Computed values

1. TMS-functionalized amorphous SiO2 with 2.1 O-TMS groups/nm² and 2.1 OH groups/nm², etch step (*O)3Si(OSi(CH3)3) + HF(g) + HF(g) → (*O)2SiF(OSi(CH3)3) + *OH + HF(g) (HF breaking the Si-O back bond, with a second HF as the proton's relay), Si center with Si-O distances of 1.60, 1.60, 1.66 and 1.66 Å before reaction, 1.66 Å bond cleaved, 1.45 nm² simulation cell: HSE06-D3(BJ)//r2SCAN+rVV10 with a ωB97M-V cluster correction (remark: not checked against measurements; a better way to the gas may need less; one patch of a glass that a learned potential made; one site of one small amorphous model; the reference surface relaxed to a lower form) desorption energy E_des of the volatile product 0.51 eV